Crystal; Space group; Case; Theory; Remark; Valence band maximum below the vacuum level [eV]
monoclinic hafnium(IV) oxide; P2₁/c; (010) slab, 7.8 Å thick; PW91; doubtful: the cell's symmetry or starting geometry may have kept it from a lower structure; 3.87
ZrSiN₂O; Cc; (010) slab, 5.7 Å thick; PBE; -; 6.20